monoclinic ZrO2 [P21/c], Ga on Zr's site next to Ga on Zr's site, charge 0 / r2SCAN (remark: such values missed their lab check, which had only other elements) / initial-state Zr 3d binding-energy shift from the perfect crystal (one atom 3.3 Å from the defect's centre) 0.40 eV / initial-state Zr 3d binding-energy shift from the perfect crystal (one atom 4.4 Å from the defect's centre) -0.02 eV
ZrSiO4 [I4_1/amd], F(O)–V(Si), in the q = -3 charge state / r2SCAN (remark: such values missed their lab check, which had only other elements) / initial-state Zr 3d binding-energy shift from the perfect crystal (one atom 2.4 Å from the defect's centre) -1.15 eV / initial-state Zr 3d binding-energy shift from the perfect crystal (one atom 2.8 Å from the defect's centre) -0.70 eV / initial-state Zr 3d binding-energy shift from the perfect crystal (one atom 3.3 Å from the defect's centre) -1.65 eV / initial-state Zr 3d binding-energy shift from the perfect crystal (mean over 2 atoms 3.9 Å from the defect's centre) -1.63 eV / initial-state Zr 3d binding-energy shift from the perfect crystal (one atom 4.0 Å from the defect's centre) -1.40 eV